Computed values

| crystal | symmetry | theory | ⟨q_Bader⟩(Mg) [e] | ⟨q_Bader⟩(Cd) [e] | ⟨q_Bader⟩(Te) [e] | ⟨q_Bader⟩(Se) [e] |
|---|---|---|---|---|---|---|
| Mg2Cd2TeSe3 | C2, No. 5 | r2SCAN+rVV10 | 1.64 | 0.76 | -1.08 | -1.24 |